Computed values

With DFT (r2SCAN), we obtain for MgCd2SeTe2 in Immm a mean atomic volume of 25.9 Å³ per atom.